First-principles data

With r2SCAN+rVV10, we obtain for ZnAgCr4S8 [F-43m, no. 216] a net magnetic moment μ of 0.79 μ_B/atom.
With r2SCAN, we obtain for NiCo2Si2 [P3m1, no. 156] a net magnetic moment μ of 0.30 μ_B/atom.